DFT results

According to PBEsol+DMFT, ZrMo2CrN4 (P3m1) has a calculated E_g of 0.00 eV.
At the HSE06 hybrid DFT level, Ca2N2Br (C2/c) (remark: doubtful: it includes the strain energy of another functional's geometry) shows a formation enthalpy of -1.11 eV per atom.